Calculated properties

When a shorted capacitor of polar (Pca21) Hf0.5Zr0.5O2 (111) between Rh(111) electrodes (6 cation planes thick, ordered alloy, fcc Rh strained to fit the film, abrupt single-domain model, polarization counted from cubic fluorite, with 1/2 O added for each outermost cation at its top interface, polarized away from the top interface, at the interface that the polarization points toward) is calculated with r2SCAN+rVV10 (remark: not checked against measurements), the N_contacts/A for Hf(film)–Rh(electrode) is 13.3 per nm², the shortest Hf(film)–Rh(electrode) distance is 2.92 Å and the mean contact distance between the film's hafnium and the electrode's rhodium atoms is 3.27 Å.